Computed values

Within DFT (PBEsol), ordered Mg$_{0.8}$Zn$_{0.2}$Se (space group R3m) (+1.5% [1$\bar{1}$00] uniaxial strain) is found to have a lowest optical phonon frequency at Γ (imaginary shown as negative) of 30.50 cm^-1.
Eu$_{2}$O$_{2}$Se (space group P$\bar{3}$m1) (-1% [11$\bar{2}$0] uniaxial strain) was studied in r2SCAN meta-GGA, where its lowest optical phonon frequency at Γ (imaginary shown as negative) equals 98.19 cm^-1.
Within DFT (PBEsol), SrPt6B2 (space group P6/mmm) is found to have a lowest optical phonon frequency at Γ (imaginary shown as negative) of 84.51 cm^-1, a phonon-limited basal-plane resistivity at 300 K of 8.516 uOhm cm, a phonon-limited resistivity along the c axis at 300 K of 7.066 uOhm cm, an e-ph coupling constant of 0.188 and a conduction-electron mean free path at 300 K of 19.32 nm.
hexagonal BN ([1$\bar{1}$00], [0001] shear strain component = +4.5%) was studied in rVV10, where its lowest optical phonon frequency at Γ (imaginary shown as negative) equals 44.62 cm^-1.
SrAu$_{2}$SiSSe$_{3}$ (space group P1) was studied in DFT (PBEsol), where its lowest optical phonon frequency at Γ (imaginary shown as negative) equals 25.91 cm^-1.
Within PET-OMat-S (machine-learned potential), YFe$_{2}$Ga$_{2}$C (space group P4/mmm) (under biaxial strain of -3% in the (001) plane) is found to have a lowest optical phonon frequency at Γ (imaginary shown as negative) of 134.2 cm^-1.
BaScSiF (space group P4/nmm) (-0.75% biaxial strain in the (100) plane) was studied in MACE-MPA-0 (machine-learned potential), where its lowest optical phonon frequency at Γ (imaginary shown as negative) equals 60.33 cm^-1.
Within r2SCAN meta-GGA, PtZnIn (space group F$\bar{4}$3m) is found to have a lowest optical phonon frequency at Γ (imaginary shown as negative) of 133.1 cm^-1 and a conduction-electron mean free path at 300 K of 13.72 nm.
Fe2CoGe (space group P4/mmm) was studied in r2SCAN meta-GGA, where its lowest optical phonon frequency at Γ (imaginary shown as negative) equals 162.2 cm^-1.
NiIn2 (space group I4/mcm) was studied in r2SCAN meta-GGA, where its lowest optical phonon frequency at Γ (imaginary shown as negative) equals 72.09 cm^-1.
CaTiNiAs$_{2}$ (space group I$\bar{4}$m2) was studied in PET-OMat-S (machine-learned potential), where its lowest optical phonon frequency at Γ (imaginary shown as negative) equals 91.49 cm^-1.
Zr$_{4}$PdAu (space group Cmmm) was studied in SevenNet-l3i5 (machine-learned potential), where its lowest optical phonon frequency at Γ (imaginary shown as negative) equals 58.63 cm^-1.
Within HSEsol, PdNiSn$_{4}$ (space group P4/mmm) (at a pressure of 4 GPa) is found to have a lowest optical phonon frequency at Γ (imaginary shown as negative) of 83.89 cm^-1.
Within DFT (PBEsol), Ti$_{3}$Pd$_{5}$ (space group P4/mmm) (under biaxial strain of +1.5% in the (001) plane) is found to have a lowest optical phonon frequency at Γ (imaginary shown as negative) of 60.16 cm^-1.
Sc$_{4}$AsSb$_{2}$Bi (space group P2/m) (under biaxial strain of -1.2% in the (001) plane) was studied in PET-OMAD-S (machine-learned potential), where its lowest optical phonon frequency at Γ (imaginary shown as negative) equals 60.63 cm^-1.
Within PET-OMAD-S (machine-learned potential), MgZn$_{3}$S$_{2}$Te$_{2}$ (space group Amm2) is found to have a lowest optical phonon frequency at Γ (imaginary shown as negative) of 48.14 cm^-1.